{"formula": "AuGaTe2", "sg": "No. 1", "case": "I on the Te site (ITe) (site 1 of 4), 1 of 12 replaced", "xc": "LDA", "remark": "doubtful: it includes the strain energy of another functional's geometry", "substitution energy E_sub [eV]": -0.36}
{"formula": "Ti3AlC", "sg": "R-3m", "case": "Nb substituting for Al, 1 in 7", "xc": "SevenNet-l3i5 (machine-learned potential)", "substitution energy E_sub [eV]": 1.67}
{"formula": "Hf6CoSe2", "sg": "P31m", "case": "Te substituting for Se, 1 in 6", "xc": "r2SCAN+rVV10", "substitution energy E_sub [eV]": 0.88}
{"formula": "Ca2IrPt3Al4", "sg": "No. 21", "case": "Si on the Al site (SiAl) (site 1 of 3), 1 of 12 replaced", "xc": "HSE06", "substitution energy E_sub [eV]": 0.37}
{"formula": "aluminum sulfide", "sg": "No. 148", "case": "Ge on the Al site (GeAl) (site 2 of 3), 1 of 16 replaced", "xc": "r²SCAN", "substitution energy E_sub [eV]": 3.30}
{"formula": "SrPdSb", "sg": "No. 194", "case": "Ag on the Pd site (AgPd), 1 of 12 replaced", "xc": "GGA-PBEsol", "substitution energy E_sub [eV]": 0.54}
{"formula": "orthorhombic BaSi2", "sg": "Pnma", "case": "Fe substituting for Si (site 1 of 3), 1 in 32", "xc": "GGA-PBEsol", "substitution energy E_sub [eV]": 2.87}
{"formula": "zircon (ZrSiO4)", "case": "H on the O site (HO), 1 of 24 replaced", "xc": "MACE-MPA-0+D3(BJ) (machine-learned potential)", "substitution energy E_sub [eV]": 3.89}
{"formula": "Sr5RhAg2", "sg": "No. 2", "case": "Pt on the Rh site (PtRh), 1 of 4 replaced", "xc": "r²SCAN", "substitution energy E_sub [eV]": -1.60}
{"formula": "Cs2ThBrI5", "sg": "No. 107", "case": "Rb on the Cs site (RbCs), 1 of 8 replaced", "xc": "PET-MAD-S 1.6 (machine-learned potential)", "substitution energy E_sub [eV]": 0.32}
{"formula": "Hf3Cu2Al7", "sg": "C2/m", "case": "Pd substituting for Cu, 1 in 6", "xc": "HSE06", "substitution energy E_sub [eV]": -1.97}
{"formula": "K2NiF4-type Ca2SiO4", "sg": "I4/mmm", "case": "Se substituting for Si, 1 in 5", "xc": "r²SCAN", "substitution energy E_sub [eV]": 9.11}
{"formula": "Sr4GaBi", "sg": "No. 15", "case": "Pb on the Bi site (PbBi), 1 of 4 replaced", "xc": "GGA-PBEsol", "substitution energy E_sub [eV]": 0.73}
{"formula": "Sc8Hf2Zr", "sg": "No. 2", "case": "Ta on the Sc site (TaSc) (next to 2 Hf, 9 Sc and 1 Zr), 1 of 24 replaced", "xc": "SOGGA11", "remark": "doubtful: it includes the strain energy of another functional's geometry", "substitution energy E_sub [eV]": 0.48}
{"formula": "palladium trifluoride", "sg": "No. 150", "case": "Cu on the Pd site (CuPd) (site 1 of 2), 1 of 9 replaced", "xc": "r²SCAN", "substitution energy E_sub [eV]": -1.76}
{"formula": "Ru3Rh", "sg": "No. 194", "case": "Cu on the Ru site (CuRu), 1 of 18 replaced", "xc": "r²SCAN", "substitution energy E_sub [eV]": 0.64}
{"formula": "MgTiZn2", "sg": "No. 123", "case": "In on the Zn site (InZn), 1 of 16 replaced", "xc": "r²SCAN", "substitution energy E_sub [eV]": 0.19}
{"formula": "TiNiSi", "sg": "No. 189", "case": "Ga on the Si site (GaSi) (next to 3 Ni and 6 Ti), 1 of 9 replaced", "xc": "BEEF-vdW", "substitution energy E_sub [eV]": 1.14}
{"formula": "In5Ga3Te4Se4", "sg": "No. 156", "case": "P on the Se site (PSe) (site 2 of 4), 1 of 12 replaced", "xc": "rVV10", "substitution energy E_sub [eV]": 1.20}
{"formula": "PbCdS2", "sg": "No. 1", "case": "Al on the Cd site (AlCd) (site 3 of 3), 1 of 6 replaced", "xc": "GGA-PBEsol", "substitution energy E_sub [eV]": -0.24}
{"formula": "LiLuS2", "sg": "No. 166", "case": "P on the S site (PS), 1 of 14 replaced", "xc": "SevenNet-l3i5 (machine-learned potential)", "substitution energy E_sub [eV]": 2.51}
{"formula": "Ti6N", "sg": "No. 12", "case": "Hf on the Ti site (HfTi), 1 of 24 replaced", "xc": "GGA-PBEsol", "substitution energy E_sub [eV]": 0.20}
{"formula": "A15 V3Ge", "case": "As on the vanadium site (As_V), 1 of 24 replaced", "xc": "PET-MAD-S 1.6 (machine-learned potential)", "substitution energy E_sub [eV]": 0.52}
{"formula": "InGa2Sb3", "sg": "No. 156", "case": "Si on the Sb site (SiSb) (site 3 of 6), 1 of 18 replaced", "xc": "GGA-PBEsol", "substitution energy E_sub [eV]": 0.71}
{"formula": "T′-phase lanthanum cuprate", "case": "Mg on the Cu site (MgCu), 1 of 5 replaced", "xc": "MACE-MPA-0 (machine-learned potential)", "substitution energy E_sub [eV]": -3.22}
{"formula": "Ta2As3P", "sg": "No. 12", "case": "Pb on the As site (PbAs) (8-fold site), 1 of 18 replaced", "xc": "SCAN+rVV10", "remark": "doubtful: it includes the strain energy of another functional's geometry", "substitution energy E_sub [eV]": 2.24}
{"formula": "Ta2NbMo2S10", "sg": "No. 1", "case": "Sb on the S site (SbS) (site 5 of 10), 1 of 20 replaced", "xc": "r2SCAN+rVV10+SOC", "remark": "doubtful: it includes the strain energy of another functional's geometry", "substitution energy E_sub [eV]": 2.59}
{"formula": "TaWGe", "sg": "No. 157", "case": "Mo on the Ta site (MoTa), 1 of 9 replaced", "xc": "GGA-PBEsol", "substitution energy E_sub [eV]": 0.82}
{"formula": "ZnInAsSe", "sg": "No. 160", "case": "Cd on the Zn site (CdZn), 1 of 7 replaced", "xc": "r2SCAN+D4", "substitution energy E_sub [eV]": 0.01}
{"formula": "K2AuP", "sg": "Cmcm", "case": "Se substituting for P, 1 in 8", "xc": "MS0", "remark": "doubtful: it includes the strain energy of another functional's geometry", "substitution energy E_sub [eV]": -0.21}
{"formula": "MoPt6Ni5", "sg": "No. 65", "case": "Cu on the Pt site (CuPt) (next to 2 Mo, 6 Ni and 4 Pt), 1 of 18 replaced", "xc": "GGA-PBEsol", "substitution energy E_sub [eV]": 0.32}
{"formula": "W2Ru3Ir3", "sg": "No. 187", "case": "Hf on the W site (HfW) (site 1 of 2), 1 of 6 replaced", "xc": "MACE-MPA-0 (machine-learned potential)", "substitution energy E_sub [eV]": -0.69}